Computed values

According to r²SCAN, an O atom (bonded to 2 In and 1 Zn at 1.95 to 2.07 Å) in amorphous InGaZnO4 of low density (5.24 g/cm³) (defect-free, quenched sample 1) (remark: such values missed their lab check; a learned potential made the glass) has a C_Q(¹⁷O) of 5.07 MHz and a η (EFG) of 0.42.